Calculated properties

Formula	Symmetry	Case	Functional	Formation energy E_f [eV]
NiGaSn	#64	neutral vacant Ni site, Ni-rich chemical potentials	DFT-r2SCAN	0.9
Y₆GaSe₅	#12	neutral vacant Ga site, Ga-rich chemical potentials	r2SCAN+rVV10	2.7
InGa7N8	F-43m	neutral N vacancy, N-rich	DFT-r2SCAN	2.3
double perovskite Pb₂MgTeO₆	#225	neutral vacant O site, O-rich chemical potentials	DFT-HSE06	2.3
LiVSiO4	Cmcm	neutral O vacancy, O-rich	r2SCAN+U	6.2
CaBe₂N₂	#140	neutral vacant Be site, Be-rich chemical potentials	DFT-r2SCAN	5.3
CsBi₄Se₇	#12	neutral vacant Se site, Se-rich chemical potentials	r2SCAN+rVV10	0.7
Hf₂N	#58	neutral vacant N site, N-rich chemical potentials	DFT-r2SCAN	4.0